We ran r2SCAN on tetragonal Heusler MnRh₂Sb and found that its interband ε2 (3 eV) is 15 and its interband ε2 (5 eV) is 7.9.
When Cu₉Mg₂Y (P6₃/mmc) is calculated with r2SCAN, the interband ε2 (3 eV) is 8.1 and the interband ε2 (5 eV) is 5.6.
We ran r2SCAN on BaInZn (P6̄m2) and found that its interband ε2 (3 eV) is 12 and its interband ε2 (5 eV) is 4.2.
We ran r2SCAN on Ag₂In₂MgPd₂Zr (P4̄m2) and found that its interband ε2 (3 eV) is 17 and its interband ε2 (5 eV) is 6.8.